Calculated properties

| Formula | System | Method | Remark | Binding energy E_b of the manganese 2p3/2 level with respect to the vacuum level on a scale anchored to one measured peak [eV] |
|---|---|---|---|---|
| gaseous tricarbonyl(methylcyclopentadienyl)manganese (Mn(MeCp)(CO)3) | Mn atom (bonded to 8 C), isolated molecule | r2SCAN ΔSCF on r2SCAN+rVV10 geometries | its lab check passed, but lacked some of these elements; its calibration, in a metal, may not carry over; less sure for a transition metal in a compound | 646.05 |